Cu at the Σ11 (332)[1-10] symmetric tilt grain boundary in bcc Mo, substituting for Mo, 1.07 solute atoms per nm² by r2SCAN + Landauer transport (remark: this method missed its lab check on pure metals' clean boundaries; may not be converged) => ΔγGB (specific resistance change from the clean GB) -0.084 fΩ m², area-specific resistance 0.830 fΩ m², mean electron reflection probability 50.0 %, specific Landauer conductance (per unit area) 0.6021 ×10¹⁵ S/m²
B at the Σ5 (310)[001] symmetric tilt grain boundary in fcc Cu, interstitial, 1.24 solute atoms per nm² by LAK + Landauer transport (remark: the same calculation in r2SCAN missed its lab check on pure metals' clean boundaries; may not be converged) => ΔγGB (specific resistance change from the clean GB) 0.023 fΩ m², area-specific resistance 0.180 fΩ m², mean electron reflection probability 17.0 %, specific Landauer conductance (per unit area) 0.9474 ×10¹⁵ S/m²
F at the Σ5 (310)[001] symmetric tilt grain boundary in bcc W, interstitial, 6.3 solute atoms per nm² by PBEsol + Landauer transport (remark: the same calculation in r2SCAN missed its lab check on pure metals' clean boundaries; the solute changed the boundary's structure; may not be converged) => ΔγGB (specific resistance change from the clean GB) 0.52 fΩ m², area-specific resistance 1.55 fΩ m², mean electron reflection probability 59.6 %, specific Landauer conductance (per unit area) 0.3838 ×10¹⁵ S/m²
Cu-decorated Σ5 (210)[001] symmetric tilt GB in face-centred cubic Rh, substituting for Rh, 3.1 solute atoms per nm² by LAK + Landauer transport (remark: the same calculation in r2SCAN missed its lab check on pure metals' clean boundaries; may not be converged) => ΔγGB (specific resistance change from the clean GB) 0.124 fΩ m², area-specific resistance 0.426 fΩ m², mean electron reflection probability 50.2 %, specific Landauer conductance (per unit area) 1.180 ×10¹⁵ S/m²
Ti substituting for Co at the Σ11 (113)[1-10] symmetric tilt grain boundary in fluorite CoSi2, 1.07 solute atoms per nm² by r2SCAN + Landauer transport (remark: this method missed its lab check on pure metals' clean boundaries; may not be converged) => ΔγGB (specific resistance change from the clean GB) -0.18 fΩ m², area-specific resistance 1.80 fΩ m², mean electron reflection probability 59.1 %, specific Landauer conductance (per unit area) 0.3277 ×10¹⁵ S/m²
Al solutes at the symmetric Σ11 (113)[1-10] tilt boundary in fcc Ir, substituting for Ir, 8.16 solute atoms per nm² by PBEsol + Landauer transport (remark: the same calculation in r2SCAN missed its lab check on pure metals' clean boundaries; may not be converged) => ΔγGB (specific resistance change from the clean GB) 0.545 fΩ m², area-specific resistance 0.823 fΩ m², mean electron reflection probability 62.8 %, specific Landauer conductance (per unit area) 0.7626 ×10¹⁵ S/m²
C at an interstitial site of the (112)[1-10] STGB in θ-CuAl2, 1.21 solute atoms per nm² by LAK + Landauer transport (remark: the same calculation in r2SCAN missed its lab check on pure metals' clean boundaries; may include another fault beside the boundary; a lower structure may exist; may not be converged) => ΔγGB (specific resistance change from the clean GB) 0.212 fΩ m², area-specific resistance 0.825 fΩ m², mean electron reflection probability 44.6 %, specific Landauer conductance (per unit area) 0.5402 ×10¹⁵ S/m²
Ag_Al substitution at the Σ3 (112)[1-10] STGB in CsCl-type NiAl, 2.49 solute atoms per nm² by PBEsol + Landauer transport (remark: the same calculation in r2SCAN missed its lab check on pure metals' clean boundaries; may not be converged) => ΔγGB (specific resistance change from the clean GB) 0.043 fΩ m², area-specific resistance 0.324 fΩ m², mean electron reflection probability 25.4 %, specific Landauer conductance (per unit area) 0.7836 ×10¹⁵ S/m²